DFT results

PET-OMat-S (machine-learned potential) run on Ag2Au7Cu (Pm) finished: formation energy = -0.04 eV per atom
MACE-MPA-0 (machine-learned potential) run on Hf3Si2 (P4/mbm), Ga substituting for Hf (4-fold site), 1 in 18 finished: substitution energy = 1.31 eV
BEEF-vdW run on La2IrPt3Ga4 (P-4m2), neutral H interstitial, 30-atom cell finished: density of states within about 0.4 eV of the Fermi level = 0.568 states/eV per atom
DFT-r2SCAN run on Fe2O3 (R-3c), Te substituting for Fe, 1 in 16 (remark: doubtful: the cells may be in different spin or electronic states, so their differences needn't come from the stated change) finished: substitution energy = -4.34 eV
vdW-DF3-opt1 run on MoAl5 (C2/c), substitutional lead on the molybdenum site (Pb_Mo), 1/6 substitution finished: density of states within about 0.4 eV of the Fermi level = 0.376 states/eV per atom
DFT-r2SCAN run on chalcopyrite CuInSe2 (I-42d), substitutional iron on the copper site (Fe_Cu), 25% Fe-doped finished: lattice constant a = 5.827 Å, lattice constant c = 11.70 Å, mean distance from the doped site to its 4 nearest neighbours = 2.440 Å, change in volume per atom = 1.118 %
r2SCAN+SOC run on Y3Au2Zn (P4/mmm), (110) surface, 10.1-Å-thick slab finished: work function = 3.45 eV
DFT-HSE06 run on Zr3Pt4As4 (I-42m) finished: volume = 20.6 Å³ per atom
PET-OMAD-S (machine-learned potential) run on famatinite-type Cu3SbSe4, substitutional vanadium on the antimony site, 1/4 substitution finished: substitution energy = -0.98 eV
PET-OMat-S (machine-learned potential) run on Sc2IrNi3 (R-3m) finished: shear modulus (Hill average) = 64.95 GPa, Young's modulus (Hill average) = 171.1 GPa, elastic constant C11 = 240.3 GPa, elastic constant C12 = 111.9 GPa, elastic constant C13 = 108.5 GPa, elastic constant C33 = 266.1 GPa
r2SCAN-L run on LaScAl2 (Fm-3m) finished: density of states within about 0.4 eV of the Fermi level = 0.500 states/eV per atom
DFT-r2SCAN run on Pb2SnS2Te (P-3m1) finished: volume = 28.4 Å³ per atom
SOGGA run on NbCo3Ni3Al (Amm2), neutral cobalt vacancy defect (Vac_Co) (site 2 of 2), 32-atom supercell finished: density of states within about 0.4 eV of the Fermi level = 1.048 states/eV per atom, spin polarisation near the Fermi level = -33.42 %, net spin moment of the cell = 8.987 μB, largest spin moment on one atom = 0.883 μB
PET-OMat-S (machine-learned potential) run on YCoGe2 (Cmcm), (100) surface, 6.1-Å-thick slab finished: surface energy = 1.16 J/m²
DFT-PBEsol run on ScFeSi (I4/mmm), (100) surface, 7.7-Å-thick slab finished: net magnetic moment = 0.20 μB per atom
DFT-PBEsol run on Cs2TlVF6, (110) film, film thickness ~13 Å finished: density of states within about 0.2 eV of the Fermi level = 0.704 states/eV per atom, spin polarisation near the Fermi level = 100 %, largest spin moment on one atom = 1.704 μB
SG4 run on Mg2ZnCdS4 (Cm) (remark: doubtful: it includes the strain energy of another functional's geometry) finished: formation energy = -0.97 eV per atom
DFT-r2SCAN run on Sc2AgGa (P4/mmm), (110) surface, 11.7 Å film finished: density of states within about 0.2 eV of the Fermi level = 0.773 states/eV per atom
DFT-r2SCAN run on Al5NP4 (I-4), neutral aluminum vacancy defect (Vac_Al) (next to 4 P), 30 atoms per supercell, pure elements as reference finished: formation energy = 5.03 eV
rev-vdW-DF2 run on Hf3Ti2S4Se6, neutral sulfur vacancy defect (Vac_S) (site 2 of 4) in a sheet, 30-atom supercell finished: work function = 5.15 eV
PBEsol+DMFT run on Sr2Ti2AsSbOF2 (I4mm) finished: largest lasting moment of a d shell in the paramagnet = 0.318 μB, largest instantaneous moment of a d shell = 1.502 μB, mass enhancement of the quasiparticles = 1.437
DFT (LDA) run on ordered Sr0.75Ca0.25Al2 (P3m1), neutral interstitial nitrogen (N_i), 36-atom supercell finished: density of states within about 0.4 eV of the Fermi level = 0.486 states/eV per atom
DFT-r2SCAN run on Al4CN2O (I-42m), neutral carbon on the nitrogen site (C_N), 40 atoms per supercell, pure elements as reference finished: formation energy = 4.43 eV
mTASK run on Pb3Cd3S5Se (P1), neutral sulfur on the lead site (S_Pb) (site 1 of 3), 24-atom supercell finished: calculated widest gap near the Fermi level = 1.698 eV, calculated gap between filled and empty levels = 1.698 eV